1. SeTeZn<sub>2</sub> [R3m, No. 160]: Stillinger-Weber (force field) (remark: without LO-TO splitting) top zone-centre optical mode 314 cm^-1